First-principles data

Within RPBE//rev-vdW-DF2, side-chain bond scission in cyclo[C(C(CH3)2)CHCHC(CH2)CHCH]* to form cyclo[C(C(CH2)(CH3))CHCHC(CH2)CHCH]* and H* on Ru(0001) (remark: not checked against measurements) is found to have a reaction energy (each species adsorbed separately) of -0.31 eV.
the reaction CH3OH* → CH3O* + H* on Mo(110) was studied in rev-vdW-DF2 (remark: not checked against measurements), where its reaction energy (each species adsorbed separately) equals -1.57 eV.